Calculated properties

1. a-InGaZnO (In:Ga:Zn = 3:1:1), Ga atom (bonded to 5 O; 3.87 Å from the defect) at interstitial H (charge -1; as a hydroxyl; nearest metals In at 2.7 Å, In at 2.7 Å, In at 3.0 Å, In at 3.3 Å and In at 3.5 Å): r²SCAN (remark: not checked against measurements; a learned potential made the glass; it may ionize in a larger cell; metals trap two of the electrons, and in HSE06 such forms are almost never as stable as charge +1; without the cell's charged background, about 0.2 eV higher per unit of positive charge; with the core hole its sign may differ) Ga 1s binding energy shift without final-state effects, relative to the Ga average in the defect-free film -0.26 eV, initial-state Ga 1s core-level shift (CLS) from the same atom's binding energy in the pristine structure -0.03 eV
2. low-density a-InGaZnO4 model with ρ = 5.24 g·cm⁻³, Ga atom (bonded to 4 O; 3.23 Å from the defect) at interstitial H (charge +1; as a hydroxyl; nearest metals Zn at 2.4 Å, In at 2.6 Å, In at 2.9 Å, In at 3.1 Å and Ga at 3.2 Å): r²SCAN (remark: not checked against measurements; a learned potential made the glass; without the cell's charged background, about 0.2 eV higher per unit of positive charge; with the core hole its sign may differ) Ga 1s binding energy shift without final-state effects, relative to the Ga average in the defect-free film 0.41 eV, initial-state Ga 1s core-level shift (CLS) from the same atom's binding energy in the pristine structure 0.15 eV
3. Ga2O3 (amorphous), Ga atom (bonded to 4 O; 3.37 Å from the defect) at an O vacancy holding one H (charge +1; as H on metal; the missing O was bonded to 3 Ga; nearest metals Ga at 1.8 Å, Ga at 2.0 Å, Ga at 2.9 Å, Ga at 3.0 Å and Ga at 3.4 Å): r²SCAN (remark: not checked against measurements; a learned potential made the glass; without the cell's charged background, about 0.2 eV higher per unit of positive charge; with the core hole its sign may differ) Ga 1s binding energy shift without final-state effects, relative to the Ga average in the defect-free film 0.24 eV, initial-state Ga 1s core-level shift (CLS) from the same atom's binding energy in the pristine structure 0.11 eV
4. a-InGaZnO (In:Ga:Zn = 4:2:3), Ga atom (bonded to 4 O; 3.26 Å from the defect) at interstitial H (charge -1; as a hydroxyl; nearest metals Zn at 2.4 Å, Ga at 2.5 Å, Zn at 3.0 Å, In at 3.2 Å and Ga at 3.3 Å): r²SCAN (remark: not checked against measurements; a learned potential made the glass; it may ionize in a larger cell; metals trap two of the electrons, and in HSE06 such forms are almost never as stable as charge +1; includes a lasting rearrangement of the glass; without the cell's charged background, about 0.2 eV higher per unit of positive charge; with the core hole its sign may differ) Ga 1s binding energy shift without final-state effects, relative to the Ga average in the defect-free film 0.20 eV, initial-state Ga 1s core-level shift (CLS) from the same atom's binding energy in the pristine structure 0.04 eV
5. non-crystalline Ga-Zn oxide of metal composition Ga:Zn = 1:1, Ga atom (bonded to 4 O; to 5 O without the defect; 3.67 Å from the defect) at interstitial H (charge +1; as a hydroxyl; nearest metals Zn at 2.4 Å, Zn at 2.4 Å, Zn at 2.5 Å, Ga at 2.6 Å and Ga at 2.7 Å): r²SCAN (remark: not checked against measurements; a learned potential made the glass; includes a lasting rearrangement of the glass; without the cell's charged background, about 0.2 eV higher per unit of positive charge; with the core hole its sign may differ) Ga 1s binding energy shift without final-state effects, relative to the Ga average in the defect-free film -0.16 eV, initial-state Ga 1s core-level shift (CLS) from the same atom's binding energy in the pristine structure 0.24 eV
6. a-InGaZnO (In:Ga:Zn = 1:2:1), Ga atom (bonded to 5 O; 2.89 Å from the defect) at interstitial H (charge +1; as a hydroxyl; nearest metals Ga at 2.5 Å, Ga at 2.5 Å, In at 2.6 Å, Ga at 2.9 Å and Ga at 3.3 Å): r²SCAN (remark: not checked against measurements; a learned potential made the glass; without the cell's charged background, about 0.2 eV higher per unit of positive charge; with the core hole its sign may differ) Ga 1s binding energy shift without final-state effects, relative to the Ga average in the defect-free film 0.01 eV, initial-state Ga 1s core-level shift (CLS) from the same atom's binding energy in the pristine structure 0.30 eV
7. amorphous In-Ga-Zn oxide (In:Ga:Zn = 1:3:2), Ga atom (bonded to 5 O; 3.13 Å from the defect) at interstitial H (charge -1; as a hydroxyl; nearest metals Zn at 2.4 Å, Zn at 2.5 Å, Zn at 2.8 Å, In at 2.9 Å and Ga at 2.9 Å): r²SCAN (remark: not checked against measurements; a learned potential made the glass; metals trap two of the electrons, and in HSE06 such forms are almost never as stable as charge +1; without the cell's charged background, about 0.2 eV higher per unit of positive charge; with the core hole its sign may differ) Ga 1s binding energy shift without final-state effects, relative to the Ga average in the defect-free film -0.05 eV, initial-state Ga 1s core-level shift (CLS) from the same atom's binding energy in the pristine structure -0.03 eV
8. a-InGaZnO (In:Ga:Zn = 2:1:1), Ga atom (bonded to 4 O; 3.65 Å from the defect) at interstitial H (charge -1; as a hydroxyl; nearest metals In at 2.8 Å, In at 2.8 Å, In at 2.9 Å, In at 3.0 Å and In at 3.1 Å): r²SCAN (remark: not checked against measurements; a learned potential made the glass; it may ionize in a larger cell; metals trap two of the electrons, and in HSE06 such forms are almost never as stable as charge +1; includes a lasting rearrangement of the glass; without the cell's charged background, about 0.2 eV higher per unit of positive charge; with the core hole its sign may differ) Ga 1s binding energy shift without final-state effects, relative to the Ga average in the defect-free film -0.20 eV, initial-state Ga 1s core-level shift (CLS) from the same atom's binding energy in the pristine structure -0.11 eV
9. a-InGaZnO (In:Ga:Zn = 2:1:2), Ga atom (bonded to 4 O; 3.74 Å from the defect) at an O vacancy (charge 0; the missing O was bonded to 1 In and 2 Ga; nearest metals Ga at 1.2 Å, In at 1.9 Å, Ga at 2.1 Å, Ga at 3.3 Å and Zn at 3.4 Å): r²SCAN (remark: not checked against measurements; a learned potential made the glass; it may ionize in a larger cell; with the core hole its sign may differ) Ga 1s binding energy shift without final-state effects, relative to the Ga average in the defect-free film 0.03 eV, initial-state Ga 1s core-level shift (CLS) from the same atom's binding energy in the pristine structure -0.04 eV
10. a-InGaZnO (In:Ga:Zn = 2:2:1), Ga atom (bonded to 4 O; 2.50 Å from the defect) at interstitial H (charge -1; as H on metal; nearest metals Zn at 1.8 Å, In at 1.8 Å, Ga at 2.5 Å, Ga at 3.1 Å and In at 3.2 Å): r²SCAN (remark: not checked against measurements; a learned potential made the glass; usually not the lowest form at this charge; without the cell's charged background, about 0.2 eV higher per unit of positive charge; with the core hole its sign may differ) Ga 1s binding energy shift without final-state effects, relative to the Ga average in the defect-free film -0.04 eV, initial-state Ga 1s core-level shift (CLS) from the same atom's binding energy in the pristine structure -0.19 eV
11. a-InGaZnO (In:Ga:Zn = 1:3:6), Ga atom (bonded to 4 O; 3.99 Å from the defect) at interstitial H (charge -1; as H on metal; nearest metals Ga at 1.6 Å, In at 2.4 Å, Zn at 2.9 Å, Ga at 2.9 Å and Ga at 3.0 Å): r²SCAN (remark: not checked against measurements; a learned potential made the glass; usually not the lowest form at this charge; without the cell's charged background, about 0.2 eV higher per unit of positive charge; with the core hole its sign may differ) Ga 1s binding energy shift without final-state effects, relative to the Ga average in the defect-free film -0.45 eV, initial-state Ga 1s core-level shift (CLS) from the same atom's binding energy in the pristine structure 0.04 eV
12. non-crystalline Ga-Zn oxide of metal composition Ga:Zn = 5:1, Ga atom (neighbours O at 1.85, 1.88 and 1.93 Å; H at 1.64 Å; nearest metal Ga at 3.06 Å; 1.64 Å from the defect) at an O vacancy holding one H (charge +1; as H on metal; the missing O was bonded to 2 Ga and 1 Zn; nearest metals Ga at 1.9 Å, Ga at 2.0 Å, Ga at 3.2 Å, Ga at 3.3 Å and Zn at 3.5 Å): r²SCAN (remark: not checked against measurements; a learned potential made the glass; without the cell's charged background, about 0.2 eV higher per unit of positive charge; with the core hole its sign may differ) Ga 1s binding energy shift without final-state effects, relative to the Ga average in the defect-free film 0.28 eV, initial-state Ga 1s core-level shift (CLS) from the same atom's binding energy in the pristine structure 0.31 eV